- monoclinic K2HgCl4 in C2/m, (010) surface, film thickness 6.2 Å: PBEsol computed bandgap 2.18 eV